Computed values

Within HSE06-D3(BJ)//r2SCAN+rVV10, the reaction SiH3(NiPr2) → SiH3* + NiPr2* (dissociative adsorption) on bare m-HfO2(-111) (computational cell spanning 1.31 nm^2) (remark: r2SCAN+rVV10 missed its lab check on barriers; a higher saddle may lie on the way) is found to have an activation energy E_a measured from the adsorbed state of 0.08 eV, a transition state energy E_TS referenced to the non-interacting reactants of -1.55 eV, a ΔE‡_rev of 0.02 eV and an overall reaction barrier, taken as the largest uphill energy difference from any earlier to any later state of 0.08 eV.
Within RPBE on r2SCAN geometries, an In interstitial defect in niobium diboride (NbB2) (P6/mmm) (remark: not checked against measurements; it pushes an atom of B off its site) is found to have a solution energy of In relative to bulk In of 12.03 eV.
anatase TiO2 co-doped with 1 Al and 1 V on Ti sites per 16 formula units (lowest-energy configuration found, zero stress, space group Pm) was studied in DFT (PBEsol) (remark: not checked against measurements), where its calculated bandgap equals 1.98 eV.
An Au–In defect pair (Au(Si)–In(Si)) in silicon (Si) (charge 0, spin 1, about C3v symmetry, nucleus: In with 3 Si at 2.54 Å and 1 Au at 2.75 Å, part of the defect, 2.75 Å from the atom with the most spin) was studied in DD-PBE0 on HSE06 geometries (remark: the ground state is unsure), where its N↑ − N↓ in the atom's Voronoi cell equals 0.023 electrons.
A N–Sr defect pair (N(O)–Sr(La)) in hexagonal lanthanum oxide (P-3m1) (charge +3, spin 1/2, on the O site with 4 La at a mean 2.39 Å, about C1 symmetry, nucleus: O with 1 N at 1.35 Å, 1 Sr at 2.45 Å and 3 La at 2.52 to 3.26 Å, 1.35 Å from the atom with the most spin, mean of 2 alike) was studied in r2SCAN on HSE06 geometries (remark: in a test radical the isotropic part was over 25% off the all-electron value), where its isotropic hyperfine parameter a for ¹⁷O equals -30.8 MHz and its ¹⁷O anisotropic HFCC A_aniso (A∥ = A_iso + 2A_aniso) equals -34.2 MHz.
An ordered monolayer of the thiol C6H6S (R-SH → RS* + H*, R = phenyl, H* on a surface anion) on clean GaN(10-10) (grafting density 3.04 molecules/nm², 1 per simulation cell) was studied in rev-vdW-DF2, where its average number of bonds to the surface equals 1 per molecule and its S_ads–Ga_surf bond distance equals 2.28 Å.
Within RPBE//r2SCAN+rVV10, F adsorbed on clean Ru(10-10), coverage 6.5 nm⁻² (in-plane supercell area: 0.92 nm2) (remark: its electronic state is in doubt; r2SCAN+rVV10 missed its lab check on level shifts; r2SCAN+rVV10's magnetism here may be an artefact) is found to have a work function Φ of 6.12 eV and a work-function difference, modified minus unmodified surface of 1.55 eV.
an antiparallel two-layer stack with the lower GaSe layer on AbbA sites and the upper MgBr2 layer on CbA sites (stacking sequence read from the bottom up, capital letters denote anions, lattice-matched by strain) was studied in HSE06 on r2SCAN+rVV10 geometries (remark: not checked against measurements), where its calculated bandgap equals 2.78 eV.
Within r2SCAN+rVV10, the band of the Si-O stretch of OH bonded to Si (3 modes per cell) at the reacting site before the step O-H* + SiMe3(NMe2) → O-SiMe3* + HNMe2 on α-quartz SiO2(0001) (9.7 geminal silanols nm⁻²) (slab model with a cell area of 1.4 nm²) (remark: such values missed their lab check in r2SCAN+rVV10; less sure, as it couples to atoms that were held) is found to have an intensity-weighted mean harmonic frequency of 925 cm-1 and a harmonic wavenumber after deuteration (H → D) of 924 cm-1.
An Au-on-Ga substitution in GaAl7N8 (gallium aluminum nitride) (Cm) (alloy with ordered site occupancies) was studied in r2SCAN with HSE06 band edges, where its lowest stable charge state q equals -2 e.
Within PBEsol with a finer k-mesh on r2SCAN+rVV10 geometries, a short-circuited capacitor of monoclinic P21/c Hf0.5Zr0.5O2 (001) between O-terminated RuO2(100) electrodes (8 cation planes thick, ordered alloy, clamped to the polar phase's lattice, twofold axis a along the polar phase's long axis, rutile RuO2 strained to fit the film, abrupt single-domain model) (remark: the same calculation in HSE06 missed its lab check) is found to have a two-interface average electron barrier Φ_e of 2.34 eV and a hole injection barrier averaged over the top and bottom electrodes of 1.45 eV.
Within ωB97M-V/SMD//B3LYP-D4, the aqueous cleavage of the Si-O bond of Si(OH)3-OSO2OH (a cluster model of SiO2 in sulfuric acid) by HO2⁻ (keeping its O-O bond) (3 additional explicit water molecules, 1 M etchant, associative mechanism) (remark: this method missed its lab check; the change with temperature is unreliable) is found to have a Δ‡G at 80 °C (greatest increase from the reactants or any preceding local minimum) of 48.6 kJ/mol and a log10(k_Eyring/s⁻¹) per bond at 80 °C with 1 mol/L etchant of 5.7.
Within DFT (r2SCAN), an O atom (bonded to 3 Ga; 2.70 Å from the defect) at an O vacancy holding one H (charge -1; as H on metal; the missing O was bonded to 3 Ga; nearest metals Ga at 1.7 Å, Ga at 1.9 Å, Ga at 2.1 Å, Ga at 3.1 Å and Ga at 3.3 Å) in non-crystalline Ga2O3 (remark: such values missed their lab check; a learned potential made the glass; metals trap two of the electrons; includes a lasting rearrangement of the glass) is found to have a ¹⁷O NMR quadrupolar coupling parameter C_Q of 6.00 MHz and a quadrupolar asymmetry parameter η_Q of 0.43.
Within DD-PBE0 on HSE06 geometries, a Pt-on-Si substitution in 3C-silicon carbide (F-43m) (3C polytype, charge -1, spin 3/2, about Td symmetry, nucleus: Pt with 4 C at 2.07 Å, part of the defect and with the most spin) (remark: transition-metal guests' couplings missed their lab check; the orbital term is left out, and may be large) is found to have an axial component (A_∥ − A_iso)/2 of the ¹⁹⁵Pt hyperfine tensor of 0.00 MHz.
Within r2SCAN+rVV10 on rev-vdW-DF2 geometries, an ordered monolayer of the amine C10H6F17N (R-NH2 → RNH2*, R = 1H,1H,2H,2H-perfluorodecyl) on clean (001) surface of monoclinic ZrO2 (grafting density 1.86 molecules/nm², 1 per simulation cell) (remark: not checked against measurements; the surface may rebuild to a lower form) is found to have a SAM formation energy per molecule vs the unfunctionalized surface and gas-phase precursor (negative if exothermic) of -2.29 eV.
the SnF3-OSi(OH)3 + OH⁻ reaction in water (Sn–O bond breaking, Sn silicate cluster model) (extra explicit H2O: 3, etchant: 1 mol/L, reaction type: hydrolysis) was studied in ωB97M-V/SMD//B3LYP-D4 (remark: this method missed its lab check; the change with temperature is unreliable; the metal has fewer neighbors than in many solids, so may react far more easily than its film; the metal may hold too few waters; ωB97M-V's barriers on metals are below measured ones; forms with a further bridge, which can be much lower, were left out), where its Δ‡G at 80 °C (greatest increase from the reactants or any preceding local minimum) equals 53.4 kJ/mol and its log10(k_Eyring/s⁻¹) per bond at 80 °C with 1 mol/L etchant equals 5.0.